DFT results

According to r²SCAN+rVV10, a single ruthenium adatom on Cu(100) whose surface layer is a quarter Au (remark: the added element's arrangement is assumed) has a d_TS(ad–Cu), shortest, lowest-barrier hop of 2.30 Å, an adatom z coordinate at the saddle point of the easiest hop, with the clean surface's topmost atom at z = 0 of 1.55 Å, an atoms-in-molecules (AIM) charge at the saddle point of the minimum-barrier hop of 0.20 e and an abs(m_s) of the adatom from Hirshfeld partitioning, saddle point of the lowest-barrier hop of 2.59 Bohr magnetons.